When the (010) surface of ordered Hf1.5Zr0.5CN in C2/m (4.9 Å film) is calculated with r²SCAN+SOC, the work function is 3.34 eV. We ran r²SCAN+D3(BJ) on a nanosheet of Hf2TaSe6 in R-3 (3 layers) and found that its mean nearest-neighbour distance is 2.617 Å, its geometric thickness (center to center of the outermost atoms) is 15.63 Å and its mean interlayer d-spacing is 6.224 Å. When a Pb substitutional on In (Pb_In) in Au2Zn2In in I4/mmm (1 in 5) is calculated with HSE, the substitution energy is -0.02 eV. When a neutral Rb vacancy in Rb2TcCl6 in Fm-3m (36-atom cell) is calculated with LDA, the density of states within about 0.4 eV of the Fermi energy is 0.736 states/eV per atom. We ran r²SCAN+D3(BJ) on TaW2S6 in Cm and found that its lattice constant a is 12.29 Å, its length of lattice vector b is 3.229 Å and its c-axis lattice parameter is 9.617 Å. When a neutral vacant Li site (Va_Li) in LiCuIn2S4 in I-4 (40-atom cell, from the pure elements) is calculated with GGA-PBEsol, the formation enthalpy is 2.93 eV. We ran PET-OMat-S (machine-learned potential) on TaMoFe4 in P-3m1 and found that its formation energy per atom is -0.11 eV atom⁻¹. When the (010) surface of CsLiCd3O4 in Cm (7.5 Å film) is calculated with MACE-MPA-0 (machine-learned potential), the surface energy is 0.61 J/m². When a neutral Co-on-Pt antisite in TiCo2Pt in P4/mmm (32-atom cell, from the pure elements) is calculated with r²SCAN (remark: doubtful: the cells may be in different spin or electronic states, so their differences needn't come from the stated change), the formation enthalpy is -0.93 eV. When a Hg substitutional on Ga (Hg_Ga) in D03 Fe3Ga in Fm-3m (1 in 8) is calculated with r²SCAN+rVV10, the substitution energy is 1.84 eV. We ran r²SCAN on Pt substituting for Si in Nb5Si3 in P63/mcm (1 in 12) and found that its lattice constant a is 7.573 Å, its c-axis lattice parameter is 5.245 Å, its average bond length at the dopant site (11 nearest neighbors) is 2.796 Å and its per-atom volume change ΔV/V0 is 0.725 %. When the (001) surface of Ba3GeO in Pnma (11.2 Å film) is calculated with r²SCAN, the ionization potential is 1.77 eV. When the (001) surface of Y2PtSi in P2_1/m (7.3 Å film) is calculated with GGA-PBEsol (remark: doubtful), the work function is 2.56 eV. We ran GGA-PBEsol on Hf3ZrN4 in C2/c and found that its formation energy per atom is -1.98 eV atom⁻¹. When KMg3CdP3 in Pmm2 is calculated with mBEEF (remark: doubtful), the reciprocal of the direction-averaged inverse hole effective mass is 0.724 m_0. We ran MS1 on a Cl substitutional on Te (Cl_Te) in Ag2HgGeS3Te in Cm (1 in 4) (remark: doubtful: it includes the strain energy of another functional's geometry) and found that its substitution energy is -0.16 eV. We ran LDA on the neutral Cu interstitial (Cu_i) in Al7As5Sb2 in Cm (28-atom cell) and found that its theoretical HOMO-LUMO energy gap ΔEHL is 0.000 eV. We ran r²SCAN on the (001) surface of LaNiCu2 in P-1 (18.0 Å film) and found that its work function is 3.89 eV. We ran LDA on the neutral O interstitial (O_i) in In4Al3P7 in R3m (42-atom cell, from the pure elements) (remark: doubtful: it includes the strain energy of another functional's geometry) and found that its formation enthalpy is -2.94 eV. We ran PBEsol+DMFT on Ga substituting for Cr in CrCu3Se4 in P-43m (1 in 4) and found that its largest local d moment surviving at long times in the paramagnet is 1.307 μ_B and its largest unscreened (instantaneous) d-shell local moment is 2.330 μ_B. We ran r²SCAN on a neutral Ga vacancy (next to 4 As) in InGa3PAs3 in Pmm2 (32-atom cell) and found that its mean outward NN displacement Δr around the defect is -0.223 Å and its max. displacement of host atoms is 0.380 Å. When ordered In0.75Ga0.25Te0.25Se0.25S0.5 in Pm is calculated with TASK, the theoretical electronic band gap is 1.45 eV. We ran r²SCAN+D3(BJ)-ATM on a neutral vacant Ti site (Va_Ti) in Ti2Pd2InSb in Fdd2 (24-atom cell) (remark: doubtful: the moment doesn't fit the electron count, so bands are partly filled on this k-mesh) and found that its net spin magnetic moment per cell is 3.438 μ_B and its max. atomic spin moment ms is 0.546 μ_B. When Sr2FeO3F in I4mm is calculated with DD-RSH-CAM, the theoretical width of the largest electronic gap close to EF is 5.651 eV, the theoretical HOMO-LUMO energy gap ΔEHL is 5.651 eV and the max. atomic spin moment ms is 4.288 μ_B.